Calculated properties

* ZrMoZn4 [F-43m], -0.5% biaxial strain in the (111) plane: PBEsol electronic density of states near the Fermi level (within about 0.2 eV) 0.435 states/eV per atom, energy difference ΔE with respect to the unstrained lattice 0.681 meV atom⁻¹, average in-plane normal stress (+ tensile, − compressive) -1.524 GPa
* ordered Ta0.5Nb0.5Ru2Ni [I4/mmm]: PBEsol ΔE_f -0.2 eV per atom